First-principles data

Si: silicon with 1 Ge and 1 Sb added, and 3 Si removed, in charge state −1, structure f18c18 | r²SCAN | energy from the start -1.40 eV